Within HSE06+D3(BJ), a neutral interstitial F atom (F_i) in ordered HfPtSe2.5Te1.5 (space group Pm, No. 6) (supercell of 24 atoms) is found to have a density of states N(E) averaged over approximately E_F ± 0.4 eV of 0.145 states/eV per atom.